| compound | space group | functional | mixing energy relative to Sc$_3$Ti$_3$FeBi$_2$ and Sc$_3$Ti$_3$FeSb$_2$ in the P$\bar{6}$2m structure [meV per atom] |
|---|---|---|---|
| Sc$_3$Ti$_3$FeBiSb | P$\bar{6}$ | PBEsol | 1.025 |